r2SCAN+rVV10 predicts that SnGeSeS (P2$_1$/m) has an incompressibility of 30 GPa.
r2SCAN+rVV10 gives InAlNbTe$_5$ (P2$_1$/c) a mass per unit volume of 5.62 g/cm^3, a decomposition energy (negative if stable) of 26 meV per atom, a cohesive energy (E$_{coh}$) of 3.68 eV atom⁻¹ and a Fermi-level density of states of 0.06 per eV per atom.
r²SCAN gives Y$_4$B$_3$ (P$\bar{3}$m1) a cell volume per atom of 19.2 Å3/atom.
PBEsol+DMFT at 600 K with a fixed double counting predicts that Ti$_3$Nb$_5$S$_{12}$ (P321) (double counting: fixed, bands: pbesol, kelvin: 600) has a relative DMFT spectral weight of the magnetic ions at the poorer gap edge (taken as 0 for no gap or a gap set by a wide band) of 0.00 %.